Computed values

Crystal	Space group	Method	net magnetization [Bohr magnetons per atom]
RbBrCl₂	P6₂22, No. 180	r2SCAN meta-GGA	0.0